Computed values

Compound, Symmetry, Case, Functional, Remark, Result, lab value
CrGa2S4, No. 164, "+1.5% biaxial strain in the (0001) plane, other dimensions held", rVV10, -, lowest zone-center optical phonon frequency (negative if imaginary) 26.19 cm^-1, -
B4N2PAs, No. 156, +2.25% shear strain between [11-20] and [0001], GFN1-xTB (tight binding), -, lowest zone-center optical phonon frequency (negative if imaginary) 126.0 cm^-1, -
Ti4SiCN2, No. 25, -, PET-OMat-S (machine-learned potential), -, lowest zone-center optical phonon frequency (negative if imaginary) 113.9 cm^-1, -
In2Al3As3Bi2, Imm2, -, DFT-r2SCAN, -, lowest zone-center optical phonon frequency (negative if imaginary) 24.87 cm^-1, -
InGa3P3Sb, R3m, +1% biaxial strain in the (0001) plane, DFT-PBEsol, -, lowest zone-center optical phonon frequency (negative if imaginary) 42.42 cm^-1, -
Fe6InSi, No. 123, -, DFT-r2SCAN, doubtful: it relaxed to a cell whose proportions differ from the given one's by over 8%, lowest zone-center optical phonon frequency (negative if imaginary) 103.6 cm^-1, -
Al3Tl2P3S3, Pm, -, PET-OMAD-S+D3(BJ) (machine-learned potential), -, lowest zone-center optical phonon frequency (negative if imaginary) 29.19 cm^-1, -
rhombohedral indium sesquioxide, -, "+1.5% biaxial strain in the (11-20) plane, other dimensions held", DFT-r2SCAN, -, lowest zone-center optical phonon frequency (negative if imaginary) 122.0 cm^-1; direction-averaged optical dielectric constant 4.594; directionally averaged long-wavelength refractive index 2.143, "unstrained In2O3 (Ia-3): electronic permittivity = 3.95, refractive index = 2.1"